DFT results

At the rev-vdW-DF2 level, CHOH adsorbed on (110)-oriented Mo precovered with ethylbenzene at 1.7 × 10¹⁴ molecules/cm² (1.75 nm² cell, PhEt: ethylbenzene) (remark: the search may have missed a lower arrangement of the layer) shows a shortest bond from adsorbate C to surface Mo of 2.14 Å, a shortest bond from adsorbate O to surface Mo of 2.33 Å, a C-H bond length within the adsorbate of 1.14 Å, a C-O bond length within the adsorbate of 1.48 Å and a O-H bond length within the adsorbate of 0.98 Å.